With r2SCAN+U, we obtain for triclinic W4Sn4O17 in P1, triclinic an E_form of -1.94 eV/atom.

Calculations on orthorhombic Al2MgSi2O8 in Cmce, orthorhombic with HSE yield a calculated minimum direct band gap of 6.80 eV.

With r²SCAN, we obtain for MgPtO2(OH)2 in P63/m a modulus of rigidity of 31 GPa and a Young modulus of 78 GPa.

With HSE, we obtain for tetragonal SnAlLiSiN4 in I-4, tetragonal a calculated band-gap energy of 3.41 eV.

With HSE, we obtain for hexagonal SnCaN2 in P63/mmc, hexagonal a magnetic moment per atom of 0.00 μB per atom.

With HSE, we obtain for Be2Ga5P5Se2 in Imm2 an average volume per atom of 19.5 Å³ per atom.

With r2SCAN+U, we obtain for monoclinic Sc4Ni5Mg10O21 in C2/m, monoclinic a modulus of rigidity of 107 GPa and a Young modulus of 264 GPa.

Calculations on cubic barium hexaboride in Pm-3m, cubic with r2SCAN+rVV10 yield a mass density of 4.34 g/cm³, a formation energy ΔEcp relative to the most competing phases of -515 meV per atom and an atomization energy per atom of 6.23 eV/atom. Measurements on it find a density of 4.36 g/cm³ (cubic, 289 K).